First-principles data

compound & space group & theory & volume [Å³ per atom] \\
\hline
MgAgPdAl$_{2}$ intermetallic & #2 & SOGGA & 16.3 \\
Pd$_{4}$Pt$_{5}$ intermetallic & #139 & PET-OMat-S (machine-learned potential) & 15.4 \\
silver palladium indium antimonide AgPd$_{5}$InSb & #107 & r2SCAN & 16.7 \\
scandium tantalum sulfide ScTaS$_{4}$ & #10 & rev-vdW-DF2 & 20.7 \\
Co4P4TeSe3 & Pc & r2SCAN & 15.3 \\
Fe$_{2}$GeSi & #4 & r2SCAN & 11.7 \\
As$_{3}$Ge$_{2}$Mg$_{2}$P & #1 & r2SCAN & 23.9 \\
AuAg intermetallic & #74 & r2SCAN & 17.4 \\